In-doped wurtzite AlN with In on 8.33% of cation sites, (0001) film, 0% biaxial strain, one Al44In4N48 SQS
functional: r²SCAN+rVV10
crystal volume per cation-sublattice site: 21.48 Å3
axial ratio: 1.605
mean wurtzite internal parameter u: 0.3812
mean in-plane stress (tensile positive): -0.1 GPa

zinc blende Zn0.67Mg0.33O with Ga on 12.5% of the cation sites and compensating vacancies on 6.25% of the cation sites, stress-free, one quasi-random Zn23Mg16Ga6O48 cell
functional: r²SCAN+rVV10
crystal volume per cation-sublattice site: 23.35 Å3

Gd-doped wurtzite GaN with Gd on 8.33% of cation sites, (0001) film, -3% biaxial strain, one Ga44Gd4N48 SQS
functional: r²SCAN+rVV10
crystal volume per cation-sublattice site: 22.70 Å3
axial ratio: 1.696
mean wurtzite internal parameter u: 0.3699
mean in-plane stress (tensile positive): -12.5 GPa

Si-doped rocksalt Al0.67Sc0.33N with Si on 12.5% of cation sites and charge-compensating cation vacancies on 4.17%, no applied stress, one SQS realization with cell contents Al24Sc16Si6N48
functional: r²SCAN+rVV10
crystal volume per cation-sublattice site: 18.51 Å3

wurtzite AlN with In on 16.7% of the cation sites, (0001) film at +2% biaxial strain, one quasi-random Al40In8N48 cell, lowest unconstrained path found for polarization reversal in 48 formula units
functional: r²SCAN+rVV10
transition-state volume per cation: 23.04 Å3
c/a (TS): 1.571
theoretical electronic band gap (at the transition state): 2.98 eV

polar orthorhombic HfO2 (space group 29) with cation-site Be at 9.38% and compensating O vacancies on 4.69% of the O sublattice, no applied stress, one SQS realization with cell contents Hf29Be3O61
functional: r²SCAN+rVV10
remark: the polar phase is strongly distorted; a more distorted form of the stress-free polar phase is lower
crystal volume per cation-sublattice site: 32.84 Å3
mean polar off-site displacement of the anion sublattice from fluorite: 0.240 Å

polar orthorhombic Hf0.5Zr0.5O2 (space group 29) with cation-site Gd at 6.25% and compensating O vacancies on 1.56% of the O sublattice, (111) film, biaxial strain ε = +1%, one Hf15Zr15Gd2O63 quasirandom cell, lowest-lying unconstrained +P to −P path found, 32 f.u.
functional: r²SCAN+rVV10
remark: 4f levels left out
transition-state volume per cation: 34.12 Å3
theoretical electronic band gap (at the transition state): 4.18 eV

(Zn, Zr) co-doped layered hexagonal AlN with 8.33% Zn and 8.33% Zr on the cation sites, layers held flat, no applied stress, one SQS realization with cell contents Al40Zn4Zr4N48
functional: r²SCAN+rVV10
crystal volume per cation-sublattice site: 20.57 Å3
axial ratio: 1.279

wurtzite Al0.75Sc0.25N with Ga on 16.7% of the cation sites, (0001) film at -2% biaxial strain, one quasi-random Al28Sc12Ga8N48 cell
functional: r²SCAN+rVV10
crystal volume per cation-sublattice site: 22.30 Å3
axial ratio: 1.627
mean wurtzite internal parameter u: 0.3800
mean in-plane stress (tensile positive): -7.5 GPa

Ce-doped polar orthorhombic ZrO2 (Pca2₁) with Ce on 6.25% of cation sites, (111) epitaxial film, biaxial strain of -1%, alloy modelled by one Zr30Ce2O64 SQS, spatially uniform switching by oxygen transit through the metal planes, via Pbcm
functional: r²SCAN+rVV10
transition-state volume per cation: 33.39 Å3
theoretical electronic band gap (at the transition state): 2.46 eV

Nd-doped, O-deficient tetragonal ZrO2 (P42/nmc) with Nd on 6.25% of cation sites and compensating vacancies on 1.56% of O sites, no applied stress, one SQS realization with cell contents Zr30Nd2O63
functional: r²SCAN+rVV10
crystal volume per cation-sublattice site: 34.03 Å3

polar orthorhombic (Pca21) ZrO2 with Er on 6.25% of the cation sites and compensating vacancies on 1.56% of the O sites, (111) film at -2% biaxial strain, one quasi-random Zr30Er2O63 cell
functional: r²SCAN+rVV10
crystal volume per cation-sublattice site: 33.50 Å3
mean polar off-site displacement of the anion sublattice from fluorite: 0.280 Å
mean in-plane stress (tensile positive): -7.6 GPa